First-principles data

cubic TaWTi2 intermetallic (Fm-3m) by PBEsol => calculated electronic band gap 0.00 eV
tetragonal LiCu intermetallic (P4/mmm) by AM05 => calculated electronic band gap 0.00 eV
rocksalt CsCl by HSE06 => calculated electronic band gap 6.20 eV [observed: CsCl (Pm-3m): band gap 8.2 eV]
tetragonal ordered Mg0.5Zn0.5Te (P-4m2), (001) biaxial strain, ε = -0.5% by WC => calculated electronic band gap 1.52 eV